Calculated properties

With DFT-r2SCAN, we obtain for AuCu3-type PuPt3 a DOS at the Fermi level of 1.11 per eV per atom.